1. K7 O6 Ta1 [R3]: r2SCAN density 3.672 g/cm³, mean distance to the nearest neighbour 2.291 Å, lattice constant a 7.187 Å, lattice constant c 16.70 Å, mean distance from the K site to its first shell of neighbours 2.661 Å
2. Au1 Na3 Se2 [R3̄c], same cell size and shape as Na₃AuS₂: r2SCAN (remark: without LO-TO splitting) highest zone-center phonon frequency 267 cm-1
3. Cr3 Hf2 Mn1 [R3̄m], uniaxial [112̄0] strain of +3.6%: HSE06 calculated band gap 0.00 eV
4. Cu1 S2 Y1 [P3m1]: PET-OMAD-S (machine-learned potential) lowest optical phonon at the zone centre (negative if imaginary) 100.6 cm⁻¹
5. Ba6 In2 N1 O1 [Fm3̄m]: LDA (remark: doubtful: it includes the strain energy of another functional's geometry) energy of mixing from Ba3InO and Ba3InN in the Pm-3m structure -21.29 meV/atom
6. Co3 Ge1 [Pm3̄m]: rSCAN calculated band gap 0.00 eV
7. WTaNbMo3 [Cmm2]: vdW-DF3-opt2 density of states within about 0.2 eV of the Fermi level 0.536 states/eV per atom
8. Sr3Ga3Ge2SbO14 [P321], -1.5% biaxial strain in the (0001) plane: PBEsol energy relative to the unstrained cell 3.184 meV/atom, mean in-plane stress, positive in tension -2.581 GPa
9. Sb2 Sr1 [P2₁/m]: AM05 density of states within about 0.4 eV of the Fermi level 0.317 states/eV per atom
10. rock-salt titanium carbide [Fm3̄m], uniaxial [110] strain of +1%: MEAM (force field) (remark: without LO-TO splitting) highest zone-center phonon frequency 702 cm-1
11. B4 Bi1 P1 Sb2 [R3m]: PET-OMAD-S (machine-learned potential) shear modulus (Hill average) 67.05 GPa, Young's modulus (Hill average) 165.3 GPa, elastic constant C11 202.9 GPa, elastic constant C12 60.79 GPa, elastic constant C13 42.60 GPa, elastic constant C33 229.0 GPa
12. SrCa2Sb2 [P-3m1]: LDA elastic constant C13 27.92 GPa, elastic constant C33 35.26 GPa, elastic constant C44 27.34 GPa, Poisson's ratio (Hill average) 0.284, longitudinal speed of sound in a polycrystal 3.821 km/s, transverse speed of sound in a polycrystal 2.100 km/s